Crystal & Space group & System & Method & Remark & Result \\
\hline
GaBi2SbTe6 & - & sheet & PW91 & doubtful: it includes the strain energy of another functional's geometry & mixing enthalpy ΔH$_{mix}$ with respect to Bi$_{3}$SbTe$_{6}$ and Ga$_{3}$SbTe$_{6}$ in the same 2D structure 36.33 meV/atom \\
TiAl$_{2}$ & - & (001) film, t ≈ 12 Å, outermost Al atoms replaced with Si & PW91 & - & N(E) within ~0.2 eV of E$_{F}$ 0.524 states/eV per atom \\
FeNiB$_{2}$ & Pmn2$_{1}$ & - & PBEsol & doubtful & N(E) within ~0.2 eV of E$_{F}$ 0.270 states/eV per atom \\
ZrSnS4 & Imma & (110) surface, 7.6 Å film & LDA & - & average nearest-neighbor distance ⟨d$_{NN}$⟩ 2.433 Å; z$_{max}$ − z$_{min}$ of the slab's atomic positions 5.912 Å; shortest nearest-neighbor distance 2.392 Å \\
Mg2CdPI2Cl & P4/mmm & - & PBE & - & cell parameter a 5.685 Å; c-axis lattice parameter 5.847 Å; mass density 4.228 g cm⁻³; average nearest-neighbor distance ⟨d$_{NN}$⟩ 2.843 Å; mean nearest-neighbour (NN) distance of chlorine for a coordination number of 4 2.843 Å; mean nearest-neighbour (NN) distance of iodine for a coordination number of 4 2.883 Å \\
BaSrF$_{4}$ & R-3m & Ba-site K, 1-in-4 replacement & optB88-vdW & - & max. atomic spin moment m$_{s}$ 0.135 Bohr magnetons \\
RuCoSi$_{2}$ & - & (001) film, thickness ≈ 9 Å & LDA & - & N(E) within ~0.2 eV of E$_{F}$ 0.476 states/eV per atom \\
ZrGeSi2N4O2 & P1 & - & LDA & - & average electron effective mass 1.42 m_e \\
Pd$_{4}$Se & P-42$_{1}$c & - & r2SCAN & - & N(E) within ~0.2 eV of E$_{F}$ 0.454 states/eV per atom \\
CuAl2-type CrSb$_{2}$ & - & - & PBE & - & cell parameter a 6.535 Å; c-axis lattice parameter 5.761 Å \\
stannite-type Cu$_{2}$HgSiTe$_{4}$ & - & Si-site B, 1-in-4 replacement & revTPSS & doubtful: it includes the strain energy of another functional's geometry & substitution energy E$_{sub}$ 1.05 eV \\
Ta3NbP4 & C2 & - & PET-OMAD-S (machine-learned potential) & - & cell volume per atom 15.5 Å^3/atom \\
TiSiC2 & P63mc & (11-20) surface, 8.0 Å film & PBE & - & calculated VBM–CBM gap 0.91 eV \\
Li$_{2}$MgMn$_{3}$O$_{8}$ & R-3m & neutral F interstitial defect, 28-atom simulation cell & PBE & - & largest displacement magnitude among host-lattice atoms 0.185 Å \\
Li$_{2}$HCl(11-20) slab & R-3m & 5.0 Å thick film & PW91 & - & CBM depth below vacuum 1.75 eV \\
Si3C2Ge & C2 & - & SevenNet-0 (machine-learned potential) & - & formation energy 0.09 eV per atom \\